Task: estimate the r2SCAN result for Zr at the Σ5 (310)[001] symmetric tilt grain boundary in fcc Cu (substituting on the most open Cu site, one solute atom per 0.81 nm²) (remark: this method missed its lab check).
Answer: E_seg relative to a substitutional site in bulk Cu (negative if bound) -1.71 eV

Task: estimate the r2SCAN+rVV10 result for ZrO2 with the monoclinic P21/c structure, Gd acceptors on 6.25% of the cation sublattice, O-site vacancies (1.56%) providing charge compensation (polar-phase (001) in-plane lattice, ε∥ = +2%, this phase in its lowest-energy epitaxial orientation, single quasirandom Zr30Gd2O63 supercell) (remark: not checked against measurements).
Answer: shortest pseudocubic lattice parameter 5.186 Å, length of the middle pseudocubic axis 5.190 Å and longest pseudocubic lattice constant 5.382 Å

Q: What does r2SCAN + Landauer transport give for a C11b MoSi2 bicrystal with Co-for-Mo substitution at its (112)[1-10] symmetric tilt boundary (solute coverage 1.22 atoms/nm²) (remark: this method missed its lab check on pure metals' clean boundaries; may not be converged; sensitive to the cell, as the crystal has few channels)?
A: The solute-induced increase in specific grain boundary resistance is 1.8 fΩ m², the resistance-area product is 16.7 fΩ m², the average electron reflection coefficient is 68.4 % and the Landauer G/A is 0.04104 ×10¹⁵ S/m².

Q: What does optB88-vdW//rev-vdW-DF2 give for adsorbed NH on the Ru/Si-terminated (110) surface of CsCl-type RuSi (surface cell area 0.97 nm²) (remark: not checked against measurements)?
A: The adlayer formation energy per adsorbate at 1.0/nm², with gaseous NH3 and H2 as reference states is -0.13 eV and the adlayer formation energy per adsorbate at 4.1/nm², with gaseous NH3 and H2 as reference states is -0.20 eV.

Task: estimate the r2SCAN molecular dynamics result for one impact of a neutral 14 eV Ar atom on graphite(0001) (incident at 60° from the normal, on a line that passes 1.38 Å from C at the top and 1.31 Å from C at the top, slab at 0 K, depths below the host's highest atom, negative above it) (remark: one trajectory, not a mean).
Answer: kinetic energy of the target slab 177.8 fs into the simulation 2.72 eV

Task: estimate the r2SCAN+rVV10 result for an inhibitor layer of pyridine (bound by pyridine → pyridine*) on amorphous Ta2O5 surface with an OH density of 4.7 nm⁻² (in-plane cell area 1.27 nm², areal density of 0.8 molecules/nm²) (remark: one patch of a glass that a learned potential made; the slab has a lower form).
Answer: average length of the N–Ta bonds anchoring the molecules to the surface 2.37 Å, mean net Bader charge of the largest adsorbed fragment per molecule 0.11 e and change in surface dipole moment per simulation cell from the uninhibited surface (positive when its positive end faces outward) 0.11 e Å

Task: estimate the PBEsol ΔSCF on r2SCAN+rVV10 geometries result for a Br atom (bonded to Si of the surface) of reacted HBr (split into Br (on Si) and H (on Si)) on bare (100)-oriented silicon surface with asymmetric dimers in a primitive (2×2) pattern (surface coverage 0.85 nm⁻²) (remark: its lab check passed, but had no case like this; other products may be lower).
Answer: BE(Br 3d5/2) relative to E_vac of the surface prior to adsorption (single-line experimental calibration) 74.14 eV

Task: estimate the HSE06 result for Ta(i) in beta-trisilicon tetranitride (charge +1, spin 1, about S6 symmetry, nucleus: Si with 4 N at 1.71 to 1.77 Å, 2.82 Å from the atom with the most spin, mean of 6 alike).
Answer: site spin magnetisation (Voronoi-cell integration) 0.017 electrons, integrated p spin density inside the atomic PAW sphere 0.002 electrons and atomic d spin population ρd (PAW sphere) 0.004 electrons

Task: estimate the r2SCAN result for Sn on Ga's site next to interstitial H in β-Ga2O3 (C2/m) (charge 0, at a 6-fold site of Ga, Cs symmetry, local vibrational mode: the 2nd highest of 3).
Answer: harmonic frequency shift on replacing the defect's hydrogen with deuterium -430.6 cm⁻¹ and harmonic isotopic frequency ratio ω_H/ωD (D substituted for the H atom of the defect) 1.392

Q: What does rev-vdW-DF2 give for a 3-atom Mo cluster on α-cristobalite SiO2(101) with 4.9 F per nm² (lowest form found, unreacted with the surface) (remark: the same calculation in r2SCAN+rVV10 missed its lab check; rests on an intact structure that is metastable against reacting with the surface; the program warned about an electronic state; the flat form isn't level)?
A: The average adatom–adatom binding energy per atom of the cluster, isolated-adatom reference (positive = attractive) is 2.55 eV, the dissociation energy for loss of one atom as an isolated adatom is 3.29 eV, the ΔE per atom relative to bulk metal is 4.01 eV and the average energy per atom needed to remove all atoms of the cluster from the surface to vacuum as free atoms is 2.75 eV.

Task: estimate the ωB97X-D3(BJ) result for gaseous BH3(SMe2)⁺ (doublet, cation of: (dimethyl sulfide)trihydridoboron).
Answer: Hirshfeld partial charge on boron 0.09 e, lowest Hirshfeld charge q(H) of any H atom bonded only to the central B -0.01 e, highest Hirshfeld (stockholder) charge on a single-atom hydrogen ligand of the boron center 0.10 e, Hirshfeld charge on the dimethyl sulfide ligand 0.72 e, Hirshfeld ρs(B) 0.43 and min. Hirshfeld spin pop. per terminal H on central B 0.02

Task: estimate the HSE06 result for a single Sc atom adsorbed on a suspended h-BN monolayer (remark: not checked against measurements).
Answer: binding energy of the free neutral atom to the sheet (positive if bound) 0.03 eV

Q: What does LAK on r2SCAN geometries give for F-43m GaAs containing 3.4×10²⁰ cm⁻³ of Cd_Ga defects (1.56% of Ga sites) (neutral dopants arranged periodically, fixed undoped r2SCAN cell, without spin-orbit interaction) (remark: not checked against measurements)?
A: The shift caused by doping in the lowest of the levels split from the top of the valence band is -0.390 eV, the spectral weight of the lowest sublevel of the split valence band edge is 9 %, the energy shift upon doping of the second-lowest component of the split valence band maximum is 0.082 eV and the spectral weight carried by the second-lowest component of the split valence band maximum is 90 %.

Q: What does r2SCAN with semicore states give for a Ga atom (bonded to 6 O at 1.94 to 2.15 Å) in amorphous oxide with a metal composition of In:Ga:Zn = 4:1:1 (pristine, quenched model 4) (remark: such values missed their lab check; a learned potential made the glass)?
A: The ⁷¹Ga quadrupolar coupling constant C_Q is 14.5 MHz.

Q: What does HSE06 give for As(i) in rutile magnesium difluoride (remark: a lower state may be missing; the carriers may be the host's own; a charge may not be stable; this method missed its lab check)?
A: The highest stable charge q is 5 e.

Q: What does LAK on r2SCAN geometries give for an O atom (bonded to 1 In and 3 Zn; 3.95 Å from the defect) at interstitial H (charge +1; as a hydroxyl; nearest metals Zn at 2.5 Å, In at 2.6 Å, In at 2.6 Å, Zn at 2.6 Å and Zn at 2.9 Å) in a-InZnO (In:Zn = 1:1) (remark: such values missed their lab check; a learned potential made the glass; includes a lasting rearrangement of the glass)?
A: The ¹⁷O quadrupole coupling C_Q (eQV_zz/h) is -1.43 MHz.